monoclinic Pb2SiO5(1 0 0) surface (space group C2/c) by r2SCAN+rVV10 => surface energy σ 0.63 J/m2
orthorhombic potassium iodide (KI) (space group Cmcm) by r2SCAN+rVV10 => magnetic moment 0.00 μB per atom
orthorhombic Ba2YInSe5 (space group Cmc21) by r2SCAN+rVV10 => volumetric mass density 5.40 g/cm3, E_hull (compound itself excluded from the hull) -9 meV per atom, E_coh 4.70 eV/atom
monoclinic lithium metaplumbate (Li2PbO3) (space group C2/m) by DFT-HSE06 => calculated lowest direct bandgap 3.19 eV